AuGa (space group P63/mmc) by PBEsol -> electronic density of states near the Fermi level (within about 0.2 eV) 0.339 states/eV per atom, ⟨v_F⟩ 10.26 10⁵ m/s, direction-averaged Drude plasma frequency 7.801 eV, free-carrier plasma energy in the ab plane 8.053 eV, ħω_p,c 7.270 eV, orientation-averaged ρλ product 9.495 10⁻¹⁶ Ω m²